Computed values

* Rb8Br3Cl4 [C2/m, No. 12]: r2SCAN+rVV10 Bader partial charge averaged over Rb sites 0.81 e, Bader partial charge averaged over Br sites -0.85 e, Bader partial charge averaged over Cl sites -0.87 e
* Y3Mg2Zn [P4/mmm]: r2SCAN magnetic moment 0.05 μB per atom
* PtSnTe4 [P2/m]: r2SCAN+rVV10 mean Bader atomic volume of platinum 21.1 Å3, mean Bader atomic volume of tin 21.1 Å3, mean Bader atomic volume of tellurium 31.9 Å3
* CaHfO3 [R-3]: r2SCAN stiffness coefficient c15 12.7 GPa
* Zr5TiIn4 [P4/mmm]: r2SCAN average imaginary part of the interband relative permittivity (800–2500 nm) 28
* La3NiSiS7 [P1, No. 1]: r2SCAN shifted to the HSE06 gap 589 nm refractive index along an indicatrix axis inclined at 56° to b 2.53, refractive index n for 589 nm light polarised at 31° to the c axis 2.55, principal refractive index at 589 nm (16° from a) 2.70
* FeV3O8 [P-1, No. 2]: r2SCAN+U stiffness coefficient c24 0.3 GPa, stiffness coefficient c25 0.1 GPa, stiffness coefficient c26 -10.8 GPa, stiffness coefficient c34 -17.4 GPa, stiffness coefficient c35 8.3 GPa, stiffness coefficient c36 -13.1 GPa
* BaSrNiZn [R3m]: r2SCAN+rVV10 Bader partial charge averaged over Ba sites 0.83 e, Bader partial charge averaged over Sr sites 0.84 e, Bader partial charge averaged over Ni sites -1.06 e, Bader partial charge averaged over Zn sites -0.61 e
* ScHf2InN [P4/mmm, No. 123]: r2SCAN DOS at the Fermi level 0.62 per eV per atom
* LaMg2AuGa [I4mm, No. 107]: r2SCAN B_0 65 GPa
* CoRh4Al5 [P4/mmm]: r2SCAN mean atomic volume 12.9 Å3/atom
* Li3RaAs2 [C2/m, No. 12]: r2SCAN with spin–orbit coupling r2SCAN E_g w/ SOC 0.54 eV